Q: What does DFT-r2SCAN give for interstitial O in Nb4N3 (space group I4/mmm) (another low site, O next to 6 Nb, 2.07 Å from the nearest ideal Nb site)?
A: The closest O-Nb contact is 2.31 angstrom.